DFT results

GaZn$_{2}$Ca$_{3}$ (No. 123), (1 1 0) face, 10.2 Å thick film | LDA (remark: doubtful) | density of states within about 0.2 eV of the Fermi energy 0.576 states/eV per atom
Rh$_{3}$Ta, (0001)-cut slab, ca. 11 Å thick, outermost rhodium exchanged for cobalt | HSE12s | density of states within about 0.2 eV of the Fermi energy 0.211 states/eV per atom | spin polarization near the Fermi level -44.29 % | highest spin magnetic moment among all atomic sites 2.352 Bohr magnetons